Computed values

Task: estimate the rev-vdW-DF2//r2SCAN+rVV10 result for the etch step (*NH)3SiF + HCl(g) → (*NH)2SiClF + *NH2 (HCl breaking the Si-N back bond; NH in place of three of the site's O neighbours) on hydroxylated α-cristobalite SiO₂(101) with 4.9 single silanols per nm² (1.63 nm² cell) (remark: not checked against measurements).
Answer: energy of adsorption before the reaction step (negative if bound) -0.47 eV, E(product) − E(separated reactants) 0.24 eV and product energy relative to the isolated reactants, at the most favourable site found -0.13 eV

Task: estimate the HSE06 on r2SCAN+rVV10 geometries result for monoclinic (P21/c) Hf0.5Zr0.5O2 with Y on 6.25% of the cation sites and compensating vacancies on 1.56% of the O sites (clamped to the polar phase's (111) plane at +2% biaxial strain, in its own lowest orientation, one quasi-random Hf15Zr15Y2O63 cell) (remark: not checked against measurements).
Answer: calculated bandgap (counting any defect levels) 5.24 eV

Task: estimate the r2SCAN+rVV10//rev-vdW-DF2 result for the dissociation of adsorbed Al(N(CH₃)₂)3Br into adsorbed Al(N(CH₃)₂)3 and Br on Al-terminated Al₃Ti(110) (remark: this method puts whole depositions too far uphill).
Answer: reaction energy at infinite separation of the adsorbed species -0.32 eV

Task: estimate the PBE0-D3(BJ)//ωB97X-D3(BJ) result for the gas-phase dissociative ionization e⁻ + TMDSO → (CH3)2SiHOSi(CH3)2⁺ + H + 2 e⁻ (parent molecule: 1,1,3,3-tetramethyldisiloxane) (remark: not checked against measurements).
Answer: 0 K thermochemical threshold energy 9.67 eV

Q: What does DD-RSH-CAM + a hydrogenic model with r2SCAN's band mass give for Ge-site Gd in α-GeTe (No. 160) (remark: spin-orbit coupling matters here, and is left out; this method missed its lab check; 4f levels left out)?
A: The (+/0) donor level above the valence band is 0.55 eV and the (+/0) donor level below the conduction band is 0.00 eV.

Q: What does DFT-r2SCAN give for Ir (Fm3̄m) (in shear on (110) along [1-10], other stresses relaxed)?
A: The true (Cauchy) shear stress when sheared by 1.4% is 2.69 GPa, the true (Cauchy) shear stress when sheared by 3.5% is 6.79 GPa, the true (Cauchy) shear stress when sheared by 7% is 13.3 GPa and the true (Cauchy) shear stress when sheared by 10.5% is 19.3 GPa.

Task: estimate the rev-vdW-DF2 result for SiH(CH3)3 adsorbed on Co(0001) (remark: some starts fell apart, so it may be short-lived).
Answer: ΔZPVE on adsorption -0.02 eV, q_Bader(ads) -0.04 e, adsorbate-induced work function change, one adsorbate per 0.85 nm² -0.15 eV and wavenumber of the stiffest harmonic adsorbate mode 3014 1/cm

Task: estimate the r2SCAN+rVV10 result for the ligand transfer F* + Ga(CH3)3 → CH3* + GaF(CH3)2, which hands CH3 to a top Ga atom (originally bonded to 3 F and 2 O) on β-Ga₂O₃(010) slab with a fluorinated surface holding 11.6 F per nm² (1.37 nm² cell) (remark: the product has a lower form; the surface is metastable, as it has a lower form).
Answer: equilibrium length of the newly formed C-Ga bond in the optimized product structure 1.94 Å

Task: estimate the r2SCAN+rVV10 result for one triplet O2 molecule in glassy phosphosilicate network of composition Si₃₂P₄O₇₄ with 0.125 P atoms per Si (at one cell's bottleneck, centred 2.11 Å from the nearest atom of the undisturbed glass, closest contact O to O 2.49 Å) (remark: not checked against measurements; the glass is a bond-switching model; the search can miss sites where the gas takes an electron or reacts).
Answer: energy barrier for permeation from the gas phase to the highest saddle point on the most favourable path through the glass 0.53 eV, Ea for diffusion (highest transition state on the easiest route through the glass vs. the most stable site) 0.83 eV and ZPE-corrected minus uncorrected permeation barrier 0.04 eV

Task: estimate the optB88-vdW//rev-vdW-DF2 result for the dissociation of adsorbed CH₃NHCH₂CH₂ into adsorbed CH₃NHCH₂CH and H on the Ni/Si-terminated NiSi(111) surface (remark: not checked against measurements).
Answer: reaction energy at infinite separation of the adsorbed species -0.20 eV

Q: What does DD-RSH-CAM give for P on Ga's site in CuAu-ordered GaAlAs2 (P-4m2) (an ordered alloy)?
A: The shortest P–As bond length, q = -1 is 2.37 Å and the P dopant offset from the lattice site at q = -1 is 1.16 Å.

Task: estimate the r2SCAN+rVV10 result for a vacancy of N beside a vacancy of N in free-standing monolayer h-BN (remark: depends on the cell's size; not checked against measurements).
Answer: complex binding energy (positive means attraction) for neutral pair from neutral constituents 3.28 eV

Task: estimate the B2GP-PLYP-D3(BJ)//ωB97X-D3(BJ) result for dissociative ionization of gaseous Ir(SiH₃)(CO)₃ to Ir(CO)₃⁺ + SiH₃ + 2e⁻ by electron impact (remark: not checked against measurements).
Answer: 0 K thermochemical threshold energy 10.99 eV

Task: estimate the DFT-PBEsol result for nitrogen in an interstitial position (Nᵢ) in Ta (Im3̄m) (in the lowest form on its migration path) (remark: this method missed its lab check).
Answer: relaxation volume 6.5 Å^3

Q: What does BEEF-vdW on rev-vdW-DF2 geometries give for an ordered monolayer of the amine C4H11N (R-NH2 → RNH2*, R = butyl) on clean monoclinic ZrO₂(1̄11) (4.51 molecules per nm², 2 per cell) (remark: not checked against measurements)?
A: The reaction energy per molecule relative to the uncoated surface and gas-phase molecules (negative = favorable) is -0.92 eV.

Task: estimate the DFT-HSE06 result for interstitial H in amorphous In-Ga-Zn oxide (In:Ga:Zn = 3:1:2) (remark: a learned potential made the glass; probably too shallow; leaves out levels buried in the valence band).
Answer: σ_sites of the occupied KS H level, charge -1 0.20 eV